* [Zn(C3H4N2)3(H2O)3]²⁺(aq), octahedral, singlet, ligand bound by 3 ring N, protonated at ring N ×3; ligand, in any protonation state: imidazole: ωB97M-V/SMD//B3LYP-D4 with 12 explicit outer waters sum of IAO charges on the outer-shell water molecules 0.43 e
* aqueous [Mn(C2H4NO2)2(H2O)2], octahedral, sextet, ligand bound by 2 amine N and 2 carboxyl O; ligand, in any protonation state: glycinate: ωB97M-V/SMD//B3LYP-D4 with 12 explicit outer waters sum of IAO charges on the outer-shell water molecules -0.13 e
* [Fe(C2O4)2(H2O)2]2− in water, octahedral, quintet, ligand bound by 4 carboxyl O; ligand, in any protonation state: oxalate: ωB97M-V/SMD//B3LYP-D4 with 12 explicit outer waters sum of IAO charges on the outer-shell water molecules -0.37 e
* aqueous [Zr(C7H4O3)(H2O)6]²⁺, square antiprismatic, singlet, ligand bound by 1 carboxyl O and 1 phenolic O; ligand, in any protonation state: salicylate: ωB97M-V/SMD//B3LYP-D4 with 12 explicit outer waters sum of IAO charges on the outer-shell water molecules 0.70 e
* [Au(NO3)(OH)(H2O)2]⁺(aq), square planar, singlet, ligand bound by 1 O; ligand, in any protonation state: nitrate: ωB97M-V/SMD//B3LYP-D4 with 12 explicit outer waters sum of IAO charges on the outer-shell water molecules 0.44 e
* [TaOF2(OH)2(H2O)]⁻(aq), octahedral, singlet: ωB97M-V/SMD//B3LYP-D4 with 12 explicit outer waters sum of IAO charges on the outer-shell water molecules -0.13 e